DFT results

## NbBiO4 in P2/c
r²SCAN results
mean clamped-ion dielectric constant: 6.298
mean long-wavelength refractive index: 2.510

## Mn3Si in Pm-3n
PBEsol+DMFT results
maximum long-time d-shell magnetic moment in the paramagnetic phase: 0.756 μB
max. instantaneous d moment: 2.079 μB
mass enhancement m*/m: 1.862

## chalcopyrite SnMgP2
r²SCAN results
Voigt–Reuss–Hill shear modulus: 29.84 GPa
Hill-averaged Young's modulus: 77.39 GPa
C11: 89.58 GPa
C12: 49.18 GPa
C13: 51.69 GPa

## La3YS6 in P3m1, -0.5% biaxial strain in the (11-20) plane
HSE results
theoretical energy gap: 3.04 eV

## GaGd3O in P-4m2
SevenNet-l3i5 (machine-learned potential) results
bulk modulus K: 80 GPa

## Mg2Mn5STe6 in R3m
PBEsol+DMFT results
remark: not the ground state
maximum long-time d-shell magnetic moment in the paramagnetic phase: 4.853 μB
max. instantaneous d moment: 4.868 μB

## NbAlO4 in F-43m
B3PW91 results
theoretical energy gap: 7.00 eV

## GaAl3P3Sb in Cm
DFT-LDA results
volume per atom: 21.8 Å³/atom

## Sb4O2S2TeSe in Cm
rVV10 results
formation enthalpy: -0.64 eV per atom

## CoB2O4 in C2/c
PET-OMat-S (machine-learned potential) results
remark: not the ground state
volume per atom: 8.1 Å³/atom

## Ba4Ge3O10 in I4/mmm
GGA-PBEsol results
C33: 211.9 GPa
C44: 62.90 GPa
ν_H: 0.260
longitudinal wave velocity of the polycrystalline aggregate: 5.741 km/s
transverse wave speed c_T in a polycrystalline solid: 3.268 km/s
Debye temperature from elastic wave velocities: 459.7 K

## Cs3RbCu2As2 in Pm
PET-OMAD-S (machine-learned potential) results
volume per atom: 32.6 Å³/atom